r²SCAN+D4 gives Al3P2Sb in P-4m2 a cell volume per atom of 23.0 A^3/atom. MACE-MPA-0 (machine-learned potential) predicts that Ca3Mg in P-6m2 has a cell volume per atom of 38.1 A^3/atom.